{"formula": "initially bare anatase TiO2(001), after adsorbing 0.8 HBr per nm²", "case": "1.28 nm² cell", "xc": "r2SCAN+rVV10", "remark": "a rebuilt layer, which a real surface needn't reach; the starting surface has a lower form", "broken backbonds per supercell": 4}
{"formula": "monolayer F-terminated Si(111) (one F per top Si atom) after uptake of a further 1.7 F atoms per nm²", "case": "1.15 nm^2 surface supercell", "xc": "r2SCAN+rVV10", "remark": "a rebuilt layer, which a real surface needn't reach", "broken backbonds per supercell": 2}
{"formula": "tetragonal SrTiO3(001) with SrO termination, initially bare, after uptake of 2.5 HBr/nm²", "case": "1.21 nm^2 surface supercell", "xc": "r2SCAN+rVV10", "broken backbonds per supercell": 0}
{"formula": "initially bare α-quartz SiO2(0001), closed by siloxane bridges, after replacing 4.9 O per nm² by S", "case": "1.44 nm^2 surface supercell", "xc": "r2SCAN+rVV10", "broken backbonds per supercell": 0}
{"formula": "β-Si3N4(0001) with 6.0 OH and 6.0 NH per nm², after adsorbing 2.7 HCl per nm²", "case": "1.50 nm² cell", "xc": "r2SCAN+rVV10", "remark": "a rebuilt layer, which a real surface needn't reach; the starting surface has a lower form", "broken backbonds per supercell": 4}
{"formula": "Au(100) surface carrying 8.9 adsorbed chlorine atoms per nm², with no termination before adsorption", "case": "1.34 nm^2 surface supercell", "xc": "r2SCAN+rVV10", "remark": "a rebuilt layer, which a real surface needn't reach", "broken backbonds per supercell": 7}